indium aluminum antimonide InAlSb2 [P-4m2], +2.4% uniaxial deformation along [001] | PET-MAD-S 1.6+D3(BJ) (machine-learned potential) | lowest optical phonon at the zone centre (negative if imaginary): 46.86 cm⁻¹